DFT results

HfO2 (Pca21), Al on Hf's site next to Ti on Hf's site, in its lowest form at each charge | r2SCAN (remark: the pair may not be bound; not checked against measurements) | V_rel (q = -3, E_F = VBM) 3.0 Å^3 | Ω_rel for q = -3 with E_F at the conduction-band minimum -2.3 Å^3
4H-SiC, complex formed by the C self-interstitial and Al incorporated on the Si sublattice, lowest-energy configuration for each charge state | DD-r2SCAN (remark: not checked against measurements) | relaxation volume ΔV_rel of the 0 charge state 14.0 Å^3 | strain derivative of the formation energy in charge state 0 under tensile biaxial strain in the (001) plane -451 meV/% | strain sensitivity of the defect formation energy under [100] uniaxial tensile stress, signed minimum over orientations (q = 0) -312 meV/% | strain sensitivity of the defect formation energy under [100] uniaxial tensile stress, signed maximum over orientations (q = 0) -114 meV/%
wurtzite GaN (P63mc), Mn on Ga's site next to Zn on Ga's site, in its lowest form at each charge | r2SCAN (remark: not checked against measurements) | relaxation volume ΔV_rel of the 0 charge state 0.8 Å^3 | strain derivative of the formation energy in charge state 0 under tensile biaxial strain in the (001) plane -51 meV/% | strain sensitivity of the defect formation energy under [100] uniaxial tensile stress, signed minimum over orientations (q = 0) -54 meV/% | strain sensitivity of the defect formation energy under [100] uniaxial tensile stress, signed maximum over orientations (q = 0) 1 meV/%
alpha-Al2O3 (R-3c, no. 167), Ir in an interstitial position, lowest-energy configuration for each charge state | DD-r2SCAN (remark: not checked against measurements) | V_rel (q = +1, E_F = VBM) 19.6 Å^3 | Ω_rel for q = +1 with E_F at the conduction-band minimum 27.7 Å^3 | rate of change of the formation energy with equibiaxial tensile strain in (001), charge +1, Fermi level at the top of the valence band -372 meV/% | minimum ∂E_form/∂ε over orientations, uniaxial tension along [100] with lateral relaxation, charge state +1, Fermi level at E_v -174 meV/% | max. dE_f/dε over orientations (uniaxial stress ∥ [100], tensile ε > 0, q = +1, E_F = E_VBM) -104 meV/%